monoclinic Tb2Mo3Si4 (space group P21/c, No. 14), (001)-oriented surface, outermost layer Tb, subsurface 2 Si by DFT (r2SCAN) -> work function 3.39 eV
cubic Mg3GeN (space group Pm-3m, No. 221), (100)-oriented surface, outermost layer MgGe, subsurface Mg2N by DFT (r2SCAN) -> work function 4.31 eV
TaMnGe (space group P-62m), (10-10) surface, ending in TaMnGe over Mn by DFT (r2SCAN) -> work function 4.44 eV
monoclinic LaVOSe2 (space group C2/m, No. 12), (100)-oriented surface, outermost layer O, subsurface La by DFT (r2SCAN) -> work function 2.37 eV
PdCrO2 (space group R-3m), (0001) surface, ending in O over Cr by DFT (r2SCAN) -> work function 7.23 eV
orthorhombic YMg5Rh (space group Cmcm, No. 63), (001)-oriented surface, outermost layer half a layer of Mg, subsurface Mg and Mg by DFT (r2SCAN) -> work function 3.62 eV
LiYbCu2P2 (space group P-3m1), (01-11) surface, ending in Cu over P by DFT (r2SCAN) -> work function 4.24 eV
tetragonal Ba3Lu2O7 (space group I4/mmm, No. 139), (105)-oriented surface, outermost layer Ba, subsurface 5 O by DFT (r2SCAN) -> work function 3.95 eV
η-TiNi3 (space group P63/mmc, No. 194), (10-11)-oriented surface, outermost layer 2 Ni, subsurface TiNi3 by DFT (r2SCAN) -> work function 4.69 eV
tetragonal Ti5GeSb2 (space group I4/mcm, No. 140), (110)-oriented surface, outermost layer Ti2Sb2, subsurface 2 Ti by DFT (r2SCAN) -> work function 3.86 eV
monoclinic Cu2ZnSnTe3Se (space group Cm, No. 8), (110)-oriented surface, outermost layer Cu, subsurface Te by r2SCAN+rVV10 -> work function 5.09 eV
Mn2CoAl3 (space group P4/mmm), (103) surface, ending in MnAl over CoAl by DFT (r2SCAN) -> work function 4.71 eV
orthorhombic Cr2C (space group Pnnm, No. 58), (010)-oriented surface, outermost layer Cr, subsurface C by DFT (r2SCAN) -> work function 3.72 eV
tetragonal BaCr2As2 (space group I4/mmm, No. 139), (101)-oriented surface, outermost layer half a layer of Ba, subsurface Cr by DFT (r2SCAN) -> work function 2.51 eV
tetragonal MnFeAl2 (space group I4/mmm, No. 139), (101)-oriented surface, outermost layer Mn, subsurface Al by DFT (r2SCAN) -> work function 3.54 eV
orthorhombic La4PdAu3 (space group Pmm2, No. 25), (011)-oriented surface, outermost layer half a layer of Au, subsurface La by DFT (r2SCAN) -> work function 2.84 eV
orthorhombic Sr2Cu2O5 (space group Pbam, No. 55), (110)-oriented surface, outermost layer O, subsurface Cu by DFT (r2SCAN) -> work function 4.77 eV
orthorhombic BaAl2Si2 (space group Cmcm, No. 63), (001)-oriented surface, outermost layer half a layer of Ba, subsurface Si by DFT (r2SCAN) -> work function 2.83 eV
orthorhombic IrF4 (space group Fdd2, No. 43), (001)-oriented surface, outermost layer 2 F, subsurface IrF2 by DFT (r2SCAN) -> work function 8.58 eV
hexagonal Na2MgPb (space group P63/mmc, No. 194), (10-10)-oriented surface, outermost layer half a layer of Mg, subsurface Na2Pb by DFT (r2SCAN) -> work function 2.89 eV
Ba6ZnAl (space group I4/mmm), (001) surface, ending in 2 Ba over ZnAl by DFT (r2SCAN) -> work function 2.53 eV
cubic Dy3SnC (space group Pm-3m, No. 221), (100)-oriented surface, outermost layer Dy2C, subsurface DySn by DFT (r2SCAN) -> work function 3.36 eV
V2Rh3Ir3 (space group Amm2), (100) surface, ending in VRhIr2 over VRh2Ir by DFT (r2SCAN) -> work function 5.29 eV
cubic VIr3 (space group Pm-3m, No. 221), (110)-oriented surface, outermost layer VIr, subsurface 2 Ir by DFT (r2SCAN) -> work function 4.24 eV